Calculated properties

## BaCrN2 (Cmce)
r²SCAN results
volume: 16.2 Å³/atom

## BaTe₃ (barium tritelluride) (P4̄2₁m)
HSE06 results
formation energy: -1.03 eV/atom

## pyrochlore lutetium titanate
r²SCAN results
magnetic moment: 0.00 μB/atom

## LiSc₂Ir (Fm3̄m)
r²SCAN results
volume: 17.3 Å³/atom

## Ca₂Al₂O₅ (dicalcium aluminate) (Ima2)
r²SCAN results
lattice thermal conductivity along a at 300 K by the Boltzmann equation in r2SCAN: 4.67 W/(m K)
lattice thermal conductivity along b at 300 K by the Boltzmann equation in r2SCAN: 5.49 W/(m K)
lattice thermal conductivity along c at 300 K by the Boltzmann equation in r2SCAN: 6.22 W/(m K)
free path beyond which half of the heat is carried at 300 K by the Boltzmann equation in r2SCAN: 30.6 nm
mean lattice thermal conductivity with one isotope of each element at 300 K by the Boltzmann equation in r2SCAN: 5.47 W/(m K)
share of the heat-carrying phonons' scattering that is by four-phonon collisions at 300 K by the Boltzmann equation in r2SCAN: 11.0 %

## Ti₃MnCo₄ (R3̄m)
Meep, on r2SCAN results
contrast of the mask's dense lines: 92.8 %
mask's difference in best focus between two pitches: 15.7 nm

## Sc₅SiSe₅ (C2/m)
r²SCAN results
formation energy: -1.75 eV/atom

## CuInSiTe4 (I-4), (101) surface
r²SCAN results
remark: may be polar
surface energy: 0.38 J/m2

## Na4PbO4 (P-1), (101) surface
r²SCAN results
surface energy: 0.50 J/m2

## In₆S₇ (hexaindium heptasulfide) (P2₁/m)
r2SCAN+rVV10 results
lattice thermal conductivity along a at 300 K by the Boltzmann equation in r2SCAN: 0.70 W/(m K)
lattice thermal conductivity along b at 300 K by the Boltzmann equation in r2SCAN: 1.28 W/(m K)
lattice thermal conductivity along c at 300 K by the Boltzmann equation in r2SCAN: 0.55 W/(m K)
free path beyond which half of the heat is carried at 300 K by the Boltzmann equation in r2SCAN: 5.1 nm
mean lattice thermal conductivity with one isotope of each element at 300 K by the Boltzmann equation in r2SCAN: 0.85 W/(m K)
share of the heat-carrying phonons' scattering that is by four-phonon collisions at 300 K by the Boltzmann equation in r2SCAN: 13.7 %

## (121) CdInAlSe₄ surface (I4̄)
r2SCAN+rVV10 results
surface energy: 0.63 J/m2

## AgCdInSe₃ (Cm)
r2SCAN+rVV10 results
density: 5.67 g/cm³
energy above competing phases: 14 meV/atom
cohesive energy: 3.10 eV/atom

## BiAlTeCl₄ (I4̄)
a photodiode's simulation (drift-diffusion, with HSE06's gap and AMSET on r2SCAN's bands) results
photodiode bandwidth: 0.029 GHz
bandwidth-efficiency product: 0.03 GHz
saturation current density: 1.8 A/cm²
quantum efficiency at 193 nm: 100 %

## Ni3RuSi2 (Pmc21)
r²SCAN results
product of λ and the phonons' mean square energy in r2SCAN, with any correction for spin-orbit coupling: 154 meV²
logarithmic mean energy of the phonons that couple in r2SCAN, with any correction for spin-orbit coupling: 19.7 meV

## Ruddlesden–Popper Ba₃Sn₂O₇
r2SCANh results
static dielectric constant: 16.5

## ThMn₂Co₃ (P6/mmm)
r²SCAN results
shear modulus: 27 GPa
Young's modulus: 77 GPa